DFT results

crystal; functional; distance to the nearest N atom (at its lowest site) [Å]; height above the clean surface's outermost atom (at its lowest site) [Å]; Bader charge (at its lowest site) [e]; magnitude of its Hirshfeld spin moment (at its lowest site) [μB]
single phosphorus adatom on a bare GaN(10-10) surface; r²SCAN+rVV10; 1.80; 1.54; 0.31; 0.76